[r2SCAN+D4] AgICl2 (#72): magnetization M = 0.00 μB/atom
[r2SCAN+rVV10] Ga2I3 (#148): magnetization M = 0.00 μB/atom
[r²SCAN] LiY3SiSe6S (#173): magnetization M = 0.00 μB/atom
[optB86b-vdW] Ti2PTe2 (#166): magnetization M = 0.00 μB/atom
[r2SCAN+D4] Nb2CSe2 (#166): magnetization M = 0.00 μB/atom
[GGA-PBEsol] CsRh3PbS2 (R-3m): magnetization M = 0.00 μB/atom
[r2SCAN+rVV10] Pb2PaO4Cl (#123): magnetization M = 0.00 μB/atom
[r²SCAN] Mg6CuPb2 (P-62m): magnetization M = 0.00 μB/atom
[HSE06+D3] Ga2B3N3Te2 (#143): magnetization M = 0.00 μB/atom
[r²SCAN] K2Ba2TeS4 (#12): magnetization M = 0.00 μB/atom
[GGA-PBEsol] KCu2Te2 (#139): magnetization M = 0.00 μB/atom
[HSE06+D3] Bi2TeS2 (#160): magnetization M = 0.00 μB/atom
[r2SCAN+D4] LaAsS (#11): magnetization M = 0.00 μB/atom
[r2SCAN+rVV10] CdZnGeSe4 (#82): magnetization M = 0.00 μB/atom
[r²SCAN] Th3CO (#156) (remark: the magnetic order is undecided): magnetization M = 0.09 μB/atom
[HSE06+D3] tin(IV) selenide (#26): magnetization M = 0.00 μB/atom
[r2SCAN+rVV10] CsGeI2Br (#8): magnetization M = 0.00 μB/atom
[HSE06+D3] Bi2S2IBr (#25): magnetization M = 0.00 μB/atom
[r²SCAN] TiTaH7As4O18 (#1): magnetization M = 0.00 μB/atom
[GGA-PBE] Ba5Hg3Pb3 (P-6m2): magnetization M = 0.00 μB/atom
[r2SCAN+rVV10] tin(II) sulfide (#141): magnetization M = 0.00 μB/atom
[r2SCAN+D4] (HF)3(NF3) (R3): magnetization M = 0.00 μB/atom
[r²SCAN] Ni5AlSe (#123): magnetization M = 0.00 μB/atom
[r²SCAN] CsWO3(IO3) (Pna21): magnetization M = 0.00 μB/atom